First-principles data

- diffusion of the pair of substitutional B and a vacancy on Si sites along the (113) twin boundary in C54 TiSi2, with a the shortest axis and c the longest: DFT-PBEsol (remark: not checked against measurements) diffusion barrier along [1-10] 1.45 eV, in-plane hopping barrier perpendicular to [1-10] 1.45 eV, minimum migration barrier over directions, relative to the bulk value 0.48 eV, migration barrier in the easiest direction minus the bulk's, plus the segregation energy -2.45 eV
- gaseous SnCp, name: (cyclopentadienyl)tin: binary-encounter-Bethe (BEB) theory on G0W0 levels//ωB97X-D3(BJ) (remark: this method missed its lab check) peak value of the total electron ionisation cross-section Q<sub>ion</sub> 17.6 Å²
- diamond cubic Si (space group Fd-3m), Au on Si's site next to interstitial vanadium (V, which isn't a vacancy), net spin 2 μB at charge 0 and 3 μB at charge -1: DD-r2SCAN (remark: such barriers missed their lab check, and real ones can be far lower) Marcus barrier for electron capture in charge state 0 0.34 eV
- reaction RuCl₂(CO)₃* → RuCl(CO)₃* + Cl* on Al-terminated RuAl(100) precovered with 1.9 CH₃CH(CH₂)CH₃ per nm², lateral cell area: 1.07 nm²: RPBE//rev-vdW-DF2 (remark: it may split as it lands; no saddle was found on the path) ΔE<sub>max</sub> of the proposed path vs. adsorbed reactant 0.25 eV
- gas-phase dissociation YH(tBu)2 → Y(tBu)2 + H: PBE0-D3(BJ)//ωB97X-D3(BJ) (remark: not checked against measurements) energy required to break the bond at T = 0 K 2.92 eV
- Zn2SnO4 (P4122) with Cl on 6.25% of the O sites (3.1×10²¹ cm⁻³), periodic array of neutral dopants, site beside 3 Zn and 1 Sn, at the undoped r2SCAN lattice, no spin-orbit coupling: HSE06 on r2SCAN geometries (remark: not checked against measurements) energy shift upon doping of the lowest component of the split valence band maximum -0.235 eV, spectral weight (SW) of the lowest of the levels split from the top of the valence band 18 %, energy of the second-lowest VBM-derived level in the doped crystal relative to the undoped VBM -0.148 eV, weight of the second-lowest split VBM level in the spectral function 7 %, doping-induced shift of the third-lowest level into which the valence band edge splits -0.082 eV, spectral weight of the third-lowest split valence-band-edge level 28 %
- amorphous ternary oxide containing gallium and zinc in a mole ratio of 5 to 1, Ga atom (bonded to 4 O; 2.90 Å from the defect) at an O vacancy (charge 0; the missing O was bonded to 3 Ga; nearest metals Ga at 1.5 Å, Ga at 1.5 Å, Ga at 2.4 Å, Ga at 2.9 Å and Ga at 3.3 Å): DFT-r2SCAN (remark: not checked against measurements; a learned potential made the glass; with the core hole its sign may differ) Ga 1s BE shift (initial state only) vs. mean Ga BE of the defect-free film -0.16 eV, initial-state Ga 1s core-level shift (CLS) from the same atom's binding energy in the pristine structure -0.10 eV
- amorphous ternary oxide containing gallium and zinc in a mole ratio of 1 to 2, Ga atom (bonded to 4 O; 3.90 Å from the defect) at an O vacancy holding one H (charge -1; as H on metal; the missing O was bonded to 1 Ga and 2 Zn; nearest metals Zn at 1.3 Å, Zn at 2.0 Å, Ga at 2.7 Å, Ga at 3.2 Å and Ga at 3.4 Å): DFT-r2SCAN (remark: not checked against measurements; a learned potential made the glass; metals trap two of the electrons, and in HSE06 such forms are almost never as stable as charge +1; without the cell's charged background, about 0.2 eV higher per unit of positive charge; with the core hole its sign may differ) Ga 1s BE shift (initial state only) vs. mean Ga BE of the defect-free film -0.16 eV, initial-state Ga 1s core-level shift (CLS) from the same atom's binding energy in the pristine structure 0.08 eV
- amorphous indium gallium zinc oxide (In:Ga:Zn = 3:1:2 in atomic ratio) with interstitial oxygen, mean over sites: DD-PBE0 (remark: a learned potential made the glass; not checked against measurements; it may sooner change its charge at most sites; a lower hop is often missed) lowest single-hop barrier (charge 0, the O-O bond passes to another pair of O) 1.43 eV
- sinoite (disilicon dinitride oxide), O<sub>N</sub>–N<sub>O</sub> pair, charge -1, spin 1/2, about C1 symmetry, nucleus: O with 2 Si at 1.62 Å, 3.5 Å from the atom with the most spin: r2SCAN on HSE06 geometries (remark: this charge is never the stable one) ¹⁷O quadrupolar coupling constant C<sub>Q</sub> -5.22 MHz, net spin within the atom's Voronoi cell 0.037 electrons
- capacitor at V = 0 (film: wurtzite Al<sub>0.86</sub>B<sub>0.14</sub>N (0001), both electrodes: NbN (111) with N termination), 8 cation planes thick, ordered alloy with zigzag chains of the rarer cation, rock-salt NbN strained to fit the film, single domain: r2SCAN+rVV10 (remark: this method missed its lab check; an electrode reconstructed; an interface reacted; includes any change in the interface's bonding) Φ<sub>n</sub>(P away from electrode) − Φ<sub>n</sub>(P toward electrode) 0.95 eV, λ<sub>eff</sub> 0.031 Å
- bare Mo(110), ordered monolayer of the sulfonic acid C10H5F17O3S (R-SO3H → RSO3* + ½ H2, R = 1H,1H,2H,2H-perfluorodecyl), 2.38 molecules per nm², 1 per cell: BEEF-vdW on rev-vdW-DF2 geometries (remark: this kind of calculation missed its lab check; such changes were mostly too negative) coating-induced work function change -1.23 eV
- SiH<sub>3</sub>CH<sub>3</sub>* dissociation to SiH<sub>2</sub>CH<sub>3</sub>* + H* over Si-precovered, Si-terminated CoSi<sub>2</sub>(111) (16.1 adatoms/nm²), 1.12 nm² cell: r2SCAN+rVV10//rev-vdW-DF2 (remark: the same calculation in rev-vdW-DF2 missed its lab check on clean surfaces' barriers; it binds differently on the clean surface) difference in gas-referenced transition-state energy between the covered and clean surfaces (covered − clean) 0.30 eV
- Si vacancy with added 2 H near the interface of HfO2/SiO2 on Si0.75Ge0.25(001) strained to Si, 3.1 Å into the Si0.75Ge0.25 from interface 1, the upper (001) face of Si0.75Ge0.25 against SiO2: HISS (remark: one site in one model; a nearby site is lower; a lower state of another sort isn't counted; not checked against measurements) E<sub>B</sub> (positive = exothermic binding) from 2 atomic H, same charge -1 on both sides of the reaction 6.35 eV, E<sub>b</sub>(2 H), free-atom reference, positive if bound, E<sub>F</sub> = E<sub>VBM</sub> + E<sub>g</sub>/2 of Si<sub>0.75</sub>Ge<sub>0.25</sub> 6.64 eV
- Ru (space group P63/mmc), ordered alloy with Ca on 1 of 16 Ru sites, neutral Ru15Ca cell of symmetry P-6m2: RPBE average cell edge a reduced to the host unit cell 2.763 Å, c<sub>avg</sub> (host-cell basis) 4.391 Å
- hexagonal gallium nitride, Ru<sub>i</sub> center, charge +1, spin 1/2, about Cs symmetry, nucleus: Ga with 4 N at 1.84 to 2.14 Å and 1 Ru at 2.28 Å, 2.28 Å from the atom with the most spin, mean of 2 alike: DFT-HSE06 (remark: this charge is never the stable one) C<sub>Q</sub>(⁶⁹Ga) -68.8 MHz, EFG asymmetry parameter η 0.36, net spin within the atom's Voronoi cell 0.001 electrons, s-projected spin magnetization within the atom's PAW sphere -0.001 electrons, N<sub>p</sub>↑ − N<sub>p</sub>↓ in the atom's PAW sphere -0.002 electrons, d-orbital spin population in the atom's PAW sphere 0.001 electrons
- wurtzite AlN with As on 4.17% of the anion sites, stress-free, Al48N46As2 cell, lowest unconstrained path found for polarization reversal in 48 formula units: r2SCAN+rVV10 (remark: not checked against measurements) switching barrier E<sub>b</sub> 94.7 meV per formula unit
- amorphous HfO<sub>2</sub> surface model (OH coverage = 6.7 nm⁻²), band of the bend of OH bonded to two Hf (mixed with the rock of CH3 bonded to Si; the lower in wavenumber of 2 such; 2 modes per cell) at the reacting site after the step O-H* + SiMe3(NMe2) → O-SiMe3* + HNMe2, 1.2 nm² cell: DFT-PBEsol (remark: not checked against measurements; one small patch, and a learned potential made the glass; the product may have lower forms) out-of-plane IR intensity per cell 25 km/mol
- gas-phase dissociative electron attachment e⁻ + SeMe(NiPr2) → Se(NiPr2) + CH3⁻: CCSD(T)//ωB97X-D3(BJ) (remark: not checked against measurements) thermochemical threshold at 0 K 2.07 eV
- vapor-phase conversion of Al(C<sub>2</sub>H<sub>5</sub>)Cl<sub>2</sub> and Zn(C<sub>2</sub>H<sub>5</sub>)<sub>2</sub> into Al(C<sub>2</sub>H<sub>5</sub>)<sub>2</sub>Cl and Zn(C<sub>2</sub>H<sub>5</sub>)Cl by exchange of ligands: PW6B95-D3(BJ)//ωB97X-D3(BJ) (remark: not checked against measurements) H(products) − H(reactants) at 298 K -6.8 kJ mol⁻¹
- decomposition of surface-bound Al(CH<sub>3</sub>O) to surface-bound Al and CH<sub>3</sub>O on Al-terminated Al<sub>3</sub>Ta(110): r2SCAN+rVV10//rev-vdW-DF2 (remark: the same calculation in rev-vdW-DF2 missed its lab check) activation energy from the adsorbed reactant 0.40 eV
- 4H-silicon carbide, Si<sub>C</sub>–Ge<sub>Si</sub> pair, on the hexagonal site of Si and the quasi-cubic site of C, net spin 1 μB at charge +1 and 0 μB at charge 0: DFT-r2SCAN (remark: the same atoms are lower as another defect; such energies were too low in their lab check) vertical PL energy, conduction band electron captured by the defect at q = +1 2.28 eV, vertical photoionization energy for hole emission from charge state +1 0.33 eV
- the reaction HCOOH* → HCOO* + H* on Ir(211) precovered with 1.6 (MeCp) per nm², 1.82 nm² cell: harmonic transition-state theory on rev-vdW-DF2 (remark: this method missed its lab check on clean surfaces' barriers; any barrier to entering the layer is left out) log10 of the reactive sticking probability at 300 °C, assuming no blocking by the layer 0.0
- HfOsP (space group P-62m, no. 189): DFT-r2SCAN (remark: not checked against measurements; the lattice has imaginary phonons at 295 K in one or more functionals) Hf s contribution to the projected density of states at the Fermi level 1 %, Hf p contribution to the projected density of states at the Fermi level 1 %, Hf d-orbital share of the PDOS at E<sub>F</sub> 42 %, Os s contribution to the projected density of states at the Fermi level 2 %, Os p contribution to the projected density of states at the Fermi level 2 %, Os d-orbital share of the PDOS at E<sub>F</sub> 39 %
- NbP (niobium phosphide) (space group I4<sub>1</sub>md, no. 109), freestanding 1.09-nm-thick (112)-oriented thin film, 10 atomic layers, unlike faces with the top one Nb-terminated, with 3.4 F atoms/nm² adsorbed in an ordered layer on the top face: PBEsol on rescaled r2SCAN geometries (remark: not checked against measurements) surface binding energy per adsorbed F atom with respect to ½ F<sub>2</sub> (negative if favourable, not ZPE-corrected) -4.71 eV
- m-zirconia, V<sub>O</sub>–Si<sub>Zr</sub> pair, charge 0, at a 3-fold site of O, C1 symmetry, atom: the defect's Si, with 3 O as neighbours: RPBE at r2SCAN's lattice ω<sub>E</sub> (stiffest axis, all other atoms clamped) 452 1/cm
- a-SiO<sub>2</sub>/a-InGaZnO<sub>4</sub> stack (model 2), In atom (bonded to 4 O at 2.05 to 2.14 Å and 1 Cl at 2.55 Å; bonded to the added Cl; 1.4 Å into the amorphous InGaZnO4 from the interface) at an O vacancy with added Cl (charge +1; 0.4 Å into the amorphous SiO2 from the interface) in a stack: HSE06 ΔSCF (remark: atoms' shifts narrowly missed their lab check; one small model of the interface; includes a wider rearrangement of the stack) In 3d BE shift vs. the same atom without the defect 0.63 eV
- amorphous Ga-Zn oxide (Ga:Zn = 1:5), Ga atom (neighbours O at 1.84, 1.85 and 1.86 Å; H at 1.62 Å; nearest metal Zn at 3.01 Å; 1.62 Å from the defect) at an O vacancy holding one H (charge +1; as H on metal; the missing O was bonded to 2 Ga and 1 Zn; nearest metals Ga at 1.7 Å, Zn at 2.0 Å, Ga at 2.9 Å, Zn at 3.1 Å and Ga at 3.4 Å): DFT-r2SCAN (remark: not checked against measurements; a learned potential made the glass; without the cell's charged background, about 0.2 eV higher per unit of positive charge; with the core hole its sign may differ) Ga 1s BE shift (initial state only) vs. mean Ga BE of the defect-free film 0.61 eV, initial-state Ga 1s core-level shift (CLS) from the same atom's binding energy in the pristine structure 0.44 eV
- uncovered (0001) face of cobalt, O atom (bonded to C, and to 3 Co of the surface) of intact adsorbed butanal, coverage 1.19 per nm²: r2SCAN ΔSCF on r2SCAN+rVV10 geometries (remark: not checked against measurements) core-level O 1s binding-energy shift (relative to O bonded to C in gaseous butanal, after adding the adsorbate-free surface's work function) -1.86 eV, initial-state part of the O 1s shift (relative to O bonded to C in gaseous butanal, after adding the adsorbate-free surface's work function) 2.35 eV, final-state (screening) part of the O 1s shift (relative to O bonded to C in gaseous butanal, after adding the adsorbate-free surface's work function) -4.21 eV
- HF-induced Ga–O cleavage of Ga(OH)<sub>2</sub>(H<sub>2</sub>O)–OSn(OH)<sub>3</sub> in the aqueous phase (cluster representing an oxide of In, Ga, Zn or Sn, such as IGZO or ITO), 3 further explicit waters, etchant at 1 mol/L, a path on which the metal first binds the new group: r2SCAN-D4/SMD//B3LYP-D4 (remark: this method missed its lab check; includes the metal's uptake of water; the metal may hold too few waters; forms with a further bridge, which can be much lower, were left out) Gibbs free energy of association of the separated reactants into the reactant complex at 25 °C -83.4 kJ mol⁻¹, ΔG(separated reactants → TS1) for Ga-F formation with 3 H transfers at 25 °C -72.8 kJ mol⁻¹, intermediate free energy referenced to the free reactants (bond not yet broken, entering group other than water bonded to the metal, 25 °C) -102.5 kJ mol⁻¹, ΔG<sub>TS2</sub> relative to the free reactants (Ga-O breaking, T = 25 °C) -69.6 kJ mol⁻¹, G(product complex) − G(separated reactants) at 25 °C -79.2 kJ mol⁻¹
- InAlP<sub>2</sub> (P-4m2) with a substitutional Zn concentration of 6.8×10²⁰/cm³ (6.25% of Al lattice sites), ordered alloy, periodic array of neutral dopants, at the undoped r2SCAN lattice, no spin-orbit coupling: TASK on r2SCAN geometries (remark: the same calculation in HSE06 missed its lab check) optical effective mass of the undoped host at the same hole concentration in the rigid-band approximation 0.646 m_e, unscreened plasma frequency ħω_p (rigid-band model of the undoped host, same hole density) 1.21 eV
- magnesium and zirconium co-doped zinc blende Al<sub>0.75</sub>Sc<sub>0.25</sub>N, 8.33 at.% Mg and 8.33 at.% Zr on the cation sublattice, stress-free, one quasi-random Al28Sc12Zr4Mg4N48 cell: HSE06 on r2SCAN+rVV10 geometries (remark: not checked against measurements) valence band offset relative to the wurtzite phase (anion-aligned) -0.04 eV, E<sub>CBM</sub> − E<sub>CBM</sub>(wurtzite), aligned at the anions -0.20 eV